Computed values

1. K2CdThTe4 (P2/m): HSE06 hybrid DFT (remark: doubtful: it includes the strain energy of another functional's geometry) enthalpy of formation -1.14 eV atom⁻¹
2. TaW3V4Ge4 (I4mm): r2SCAN meta-GGA (remark: doubtful: the cell and its end members may not have kept one structure) ΔH_mix relative to TaVGe (P4/nmm) and WVGe (P4/nmm) 0.018 meV/atom
3. CuInTe2 (copper indium telluride) (I-42d): DFT (PBEsol) enthalpy of formation -0.22 eV atom⁻¹; vs experiment: formation enthalpy = -107.1 kJ/mol, or -0.2775 eV/atom
4. BaMg2Sb2 (C2/c): r2SCAN meta-GGA calculated Eg 1.46 eV
5. CsBrCl2 (cesium dichlorobromide) (P6_3/mmc): DFT (PBEsol) CBM effective mass 1.49 m₀
6. Ca2Ag3Sn (R-3m): DFT (PBEsol) electronic DOS in a window of about ±0.2 eV centered on the Fermi energy 0.482 states/eV per atom, free-carrier plasma energy averaged over all directions 4.598 eV, Drude plasma frequency for light polarized in the basal plane 4.132 eV, Drude plasma energy ħω_p along the c axis 5.410 eV, ρ × λ (directional average) 15.63 10⁻¹⁶ Ω m², in-plane ρ0 × λ (⊥ c) 18.34 10⁻¹⁶ Ω m²
7. LuCo2Ge2 (Fmmm): HSEsol calculated Eg 0.00 eV
8. Cd4Zn4S7Se (P3m1): HSE06 hybrid DFT calculated minimum direct energy gap 1.752 eV
9. KYLuF7 (Amm2): PET-MAD-S 1.6+D3(BJ) (machine-learned potential) lowest ω_opt(Γ) (< 0 if imaginary) -41.70 1/cm
10. RbKCaSnO4 (P2/m), +3% biaxial strain in the (001) plane: DFT (PBEsol) static dielectric constant κ 14.0
11. CdIn2SiAs4 (I-42m): HSE06 hybrid DFT calculated Eg 0.93 eV
12. Zn4GeSe5 (I4): DFT (PBEsol) bulk modulus B 64 GPa
13. Be4Se3O (P-43m), on the lattice of Be4S3O: DFT (PBEsol) (remark: without LO-TO splitting) ω_max(Γ) 749 1/cm
14. Cs2SrMgBr6 (Fm-3m): AM05+U (remark: without LO-TO splitting) ω_max(Γ) 215 1/cm
15. LaInO3 (lanthanum indate) (P6_3/mmc), -3% uniaxial strain along [11-20], other dimensions held: r2SCAN meta-GGA (remark: without LO-TO splitting) ω_max(Γ) 653 1/cm
16. InAl2As3 (Imm2), -3.6% biaxial strain in the (001) plane: PET-MAD-S 1.6 (machine-learned potential) (remark: without LO-TO splitting) ω_max(Γ) 375 1/cm